{"formula": "HF on Si₀.₅Ge₀.₅(100)-(2×1):Cl, one Cl on every dimer atom", "case": "associative (non-dissociative) adsorption at 0.82 nm⁻²", "xc": "RPBE-D3//r²SCAN+rVV10", "remark": "not checked against measurements; one random arrangement of the alloy", "E_slab+ads − E_slab − E_ads,free [eV]": -0.19}
{"formula": "CO adsorbed on amorphous HfO2 with 6.7 OH per nm²", "case": "coverage 0.84 per nm², intact", "xc": "ωB97M-V//r²SCAN+rVV10", "remark": "not checked against measurements; one small patch, and a learned potential made the glass", "E_slab+ads − E_slab − E_ads,free [eV]": -0.43}
{"formula": "Ru(EtCp)2 adsorbed on amorphous Si3N4 with 4.3 NH2 and 4.3 NH per nm²", "case": "associative (non-dissociative) adsorption at 0.86 nm⁻²", "xc": "HSE06-D3//r²SCAN+rVV10", "remark": "not checked against measurements; one small patch, and a learned potential made the glass; the surface is metastable, as it has a lower form", "E_slab+ads − E_slab − E_ads,free [eV]": -1.05}
{"formula": "trimethyl(pyrrolidino)silane adsorbed on Si(100)-(2×1), with one Cl on each dimer atom", "case": "coverage 0.85 per nm², intact", "xc": "rev-vdW-DF2//r²SCAN+rVV10", "remark": "not checked against measurements", "E_slab+ads − E_slab − E_ads,free [eV]": -0.51}